DFT results

According to PBEsol+DMFT, CuV2O6 (space group P-1) has a calculated E_g of 2.15 eV. According to HSE12, Ag₈Ge (space group I4/mmm) has a calculated E_g of 0.00 eV. At the HSE06 level, AuLiRb₂H₆ (space group I4/mmm) shows a calculated E_g of 3.62 eV. At the PBEsol+D3(BJ) level, C₃H₆N₁₀O₃ (space group P1) (at a pressure of 2 GPa) shows a calculated E_g of 1.11 eV. According to PBEsol, Al₄BSb₅ (space group I4̄m2) has a calculated E_g of 0.17 eV. According to rMGGAC, COSe (space group R3m) has a calculated E_g of 4.91 eV. According to PBEsol, CrW₂HfN₂ (space group P4mm) has a calculated E_g of 0.00 eV. At the r²SCAN level, Co₄NiGe₂ (space group R3̄m) (+1.5% (0001) biaxial strain, out-of-plane dimension fixed) (remark: doubtful) shows a calculated E_g of 0.00 eV. At the HSEsol level, MnCuCs₂I₅Cl (space group Fmm2) (spiral magnetic structure, 120° turn angle) shows a calculated E_g of 0.97 eV. At the rev-vdW-DF2 level, Pt₂SnHfSe₈ (space group P2/m) (+0.75% biaxial strain parallel to (001)) shows a calculated E_g of 0.00 eV. At the HSE06 level, MgCdScN (space group P2/m) shows a calculated E_g of 0.00 eV. According to evGW0@r2SCAN, HgSnSe₂ (space group I4̄2d) has a calculated E_g of 0.92 eV. According to LDA, B33 ZrCu has a calculated E_g of 0.00 eV. At the HSE06 level, CaY3Al8 (space group R3m) (-3% biaxial strain in the (0001) plane) shows a calculated E_g of 0.00 eV. According to HSE06, RhFeMnGe (space group F4̄3m) (-2.4% biaxial strain parallel to (111)) has a calculated E_g of 0.00 eV. According to HSE06, BiCoTa₃ (space group P2₁/m) has a calculated E_g of 0.00 eV.